Task: estimate the HSE06 hybrid DFT result for a (100) slab of Ti4NbGa3 [I4/mcm] (10.1 Å thick film).
Answer: computed band gap 0.00 eV

Task: estimate the HSE06 hybrid DFT result for the (11-20) surface of Ru5Co3 [P3m1] (6.6 Å film).
Answer: computed band gap 0.00 eV

Task: estimate the GGA-PBEsol result for Ag2Ga [P-62m].
Answer: computed band gap 0.00 eV

Task: estimate the r2SCAN meta-GGA result for Pd4Ni4SnGe3 [Fmm2].
Answer: computed band gap 0.00 eV

Task: estimate the HSE06 hybrid DFT result for a (001) slab of IrAg2Zn8 [Immm] (17.0 Å thick film).
Answer: computed band gap 0.00 eV

Task: estimate the HSE06 hybrid DFT result for a (010) slab of GaAl3N2P2 [Cm] (6.9 Å thick film).
Answer: computed band gap 2.39 eV

Q: What does GGA-PBEsol give for a (110) slab of Cs2CrF6 [Fm-3m] (9.4 Å thick film)?
A: The computed band gap is 0.00 eV.

Q: What does r2SCAN meta-GGA give for the (101) surface of Ti5GeSb2 [I4/mcm] (11.5 Å film)?
A: The computed band gap is 0.00 eV.

Q: What does HSEsol give for Ni3Cu5 [Cmmm]?
A: The computed band gap is 0.00 eV.

Q: What does DFT-LDA give for a (11-20) slab of CsRbPtC2 [P3m1] (5.5 Å thick film)?
A: The computed band gap is 0.85 eV.

Q: What does GGA-PBEsol give for a (100) slab of RbNaZnS2 [C2/c] (10.1 Å thick film)?
A: The computed band gap is 1.62 eV.

Q: What does rVV10 give for a 2D slab of Sb3AsSe6 [P21/m] (1 monolayer)?
A: The computed band gap is 0.57 eV.

Task: estimate the DFT-LDA result for a (110) slab of TiNb [Pm-3m] (18.2 Å thick film).
Answer: computed band gap 0.00 eV

Q: What does HSE06 hybrid DFT give for a (111) film of Ir6Al2B (about 9 Å thick (on the ordered crystal's own axes), with In for the outermost Al)?
A: The computed band gap is 0.00 eV.

Task: estimate the HISS+SOC result for a 2D slab of W3Mo2S7Se3 [Cm] (1 monolayer).
Answer: computed band gap 1.94 eV

Q: What does HISS give for a (11-20) slab of VTa2NbC4 [R3m] (7.7 Å thick film)?
A: The computed band gap is 0.00 eV.

Q: What does PBEsol+DMFT give for GdCo2B2 [I4/mmm] (remark: 4f levels left out)?
A: The computed band gap is 0.00 eV.

Task: estimate the HSEsol result for CaHf4Zn5 [P4/mmm].
Answer: computed band gap 0.00 eV

Q: What does SCAN+rVV10 give for a (100) slab of SrCo2N2 [I4/mcm] (12.0 Å thick film)?
A: The computed band gap is 0.00 eV.

Task: estimate the HSE06 hybrid DFT result for Ti4Nb3 [I4/mmm].
Answer: computed band gap 0.00 eV

Q: What does GGA-PBEsol give for Ag5Cd [C2/m]?
A: The computed band gap is 0.00 eV.

Q: What does HSE06 hybrid DFT give for the (11-20) surface of CsAcS2 [R3m] (6.6 Å film)?
A: The computed band gap is 2.79 eV.

Task: estimate the HSE06 hybrid DFT result for anti-ReO3 Cu3N.
Answer: computed band gap 0.93 eV
Experimentally, it has a band gap of 1.75 eV.

Task: estimate the DFT-LDA result for a (010) slab of Cd4HgS4Te [Imm2] (8.5 Å thick film).
Answer: computed band gap 0.96 eV